Calculations on an In atom (bonded to 3 Cl, and to 2 O of the surface) of intact adsorbed InCl3 on hydroxylated α-Al2O3(0001), with 15.3 bridging OH per nm² (coverage 0.73 per nm²) with r2SCAN+rVV10 yield a d_min(In–Cl) of 2.40 angstrom, a d_max(In–Cl) of 2.44 angstrom, a distance from In to the nearest surface O atom of 2.26 angstrom, a maximum In–O bond distance to the substrate of 2.28 angstrom and a height above the topmost non-hydrogen atom of the adsorbate-free surface of 1.8 angstrom.